Computed values

When Pb2SiO4 [I4/mmm] is calculated with WC, the hole effective mass (harmonic mean over directions) is 0.850 mₑ. When CsNbO3 [P4mm] is calculated with AM05 (remark: doubtful), the hole effective mass (harmonic mean over directions) is 1.619 mₑ. When BaMgAg2Te2F2 [P4mm] is calculated with r2SCAN-L, the hole effective mass (harmonic mean over directions) is 0.631 mₑ. When NaRa2O6I [Fm-3m] is calculated with HSE (remark: doubtful), the hole effective mass (harmonic mean over directions) is 2.538 mₑ. We ran r²SCAN on Ag4SrPbO4 [C2] and found that its hole effective mass (harmonic mean over directions) is 1.356 mₑ, its Voigt–Reuss–Hill shear modulus is 11.55 GPa, its E_Hill is 31.79 GPa, its maximum zone-centre vibrational frequency of the computational cell is 492.4 1/cm, its ν_H is 0.376 and its aggregate compressional wave velocity V_P is 2.824 km s⁻¹. We ran r²SCAN on Al3Ga2NPAs3 [Cm] and found that its hole effective mass (harmonic mean over directions) is 0.402 mₑ, its maximum zone-centre vibrational frequency of the computational cell is 652.0 1/cm and its ΔE_mix vs. Cm Ga5NPAs3 and Cm Al5NPAs3 is 44.24 meV atom⁻¹. We ran HSE on NbIrSi [F-43m] (remark: doubtful) and found that its hole effective mass (harmonic mean over directions) is 0.630 mₑ. We ran GGA-PBEsol on HfSn3S6Se2 [C2/m] (remark: doubtful: the gap is so narrow that the bands may be inverted) and found that its hole effective mass (harmonic mean over directions) is 0.713 mₑ.